DFT results

Formula & Symmetry & System & Functional & Result \\
\hline
HfOS & P2$_1$3, cubic & partner: Ag(001) & r2SCAN+rVV10 & work of adhesion to Ag(001) (r2SCAN+rVV10) 0.73 J/m^2; adhesion-to-cohesion ratio for contact with silver (001) at the r²SCAN-rVV10 level 0.29 \\
B$_4$C & P2$_1$/m, monoclinic & partner: Ag(001), face: (0 0 1) & r2SCAN+rVV10 & work of adhesion to Ag(001) (r2SCAN+rVV10) 2.99 J/m^2; adhesion-to-cohesion ratio for contact with silver (001) at the r²SCAN-rVV10 level 1.17; γ$_{int}$ with Ag(001) (r²SCAN+rVV10) 2.91 J/m^2 \\